Simulation summary

| Formula | Symmetry | Method | Remark | Excess enthalpy over a mechanical mixture of Cmmm YNi4Si and Cmmm YNi4Ge [meV per atom] |
|---|---|---|---|---|
| Y2Ni8SiGe | Immm | LDA | doubtful: it includes the strain energy of another functional's geometry | -0.151 |